cubic HfO2 in Fm-3m was studied in DFT (LDA) (remark: doubtful: it includes the strain energy of another functional's geometry), where its ΔE relative to Pca21 equals 34.27 meV/atom.